Simulation summary

| Crystal | Space group | Theory | Remark | Result | experiment |
|---|---|---|---|---|---|
| BeSiAsP | Cc, No. 9 | r²SCAN+rVV10 | - | volume 17.6 Å³ per atom | - |
| Ba₂W₂N₅ (001) | C2/m, No. 12 | r²SCAN+rVV10 | - | surface energy 0.71 J/m² | - |
| BaMg₅Sb₄ (10-12) | P-3m1, No. 164 | r²SCAN+rVV10 | - | surface energy 0.49 J/m² | - |
| Sc2InTe | P63/mmc | r2SCAN | - | shear modulus 31 GPa; Young's modulus 80 GPa | - |
| Sc₃BO₆ | Cmc2₁, No. 36 | r2SCAN | - | bulk modulus 175 GPa | - |
| ScCr2SbO8 | Cm | r²SCAN+U | - | net magnetic moment 0.00 μB per atom | - |
| ScRh6P4 | P-6 | r²SCAN+rVV10, from the optical spectrum | - | plasma energy of the free electrons 2.08 eV | - |
| vanadium trioxide (V₂O₃) | C2/c, No. 15 | r²SCAN+U | the magnetic order is undecided | largest atomic moment 1.46 μB; magnetisation 0.00 T | ordered moment 1.2 μB (monoclinic, for V, antiferromagnetic phase) |